Calculated properties

r²SCAN+rVV10 run on Co(0001) carrying one adatom, reaction Co* + HCOOH(g) → Co(HCOO)(g) + 0.5 H2(g) at the added Co atom (originally bonded to 3 Co), simulation cell with a 1.31 nm² cross-section parallel to the surface (remark: not checked against measurements) finished: energy of the overall reaction per atom removed = 2.75 eV
PW6B95-D3(BJ)//ωB97X-D3(BJ) run on gas-phase silyl group transfer between SiHCl₃ and SiH₂Cl₂ producing SiHCl₂SiHCl₂ and HCl (remark: not checked against measurements) finished: enthalpic barrier at 298 K from infinitely separated reactants along the singlet reaction path = 248.7 kJ mol⁻¹
optB88-vdW//rev-vdW-DF2 run on reaction Mo((CH3)3CN)2(N(CH3)2)2* + H* → Mo((CH3)3CN)2(N(CH3)2)* + HN(CH3)2* on Mo(321) (remark: this method puts whole depositions too far uphill) finished: reaction energy E_rxn, non-interacting separate adsorbates = -1.28 eV
r²SCAN run on amorphous In-Ga-Zn-O (In:Ga:Zn = 1:2:1), Zn atom (bonded to 5 O; 3.62 Å from the defect) at an O vacancy holding one H (charge +1; as H on metal; the missing O was bonded to 2 In and 1 Ga; nearest metals In at 2.0 Å, In at 2.1 Å, Ga at 3.0 Å, In at 3.3 Å and Zn at 3.3 Å) (remark: not checked against measurements; a learned potential made the glass; without the cell's charged background, about 0.2 eV higher per unit of positive charge; with the core hole its sign may differ) finished: Zn 1s BE shift (initial state only) vs. mean Zn BE of the defect-free film = -0.10 eV, defect-induced initial-state shift in the Zn 1s binding energy of the same atom = -0.09 eV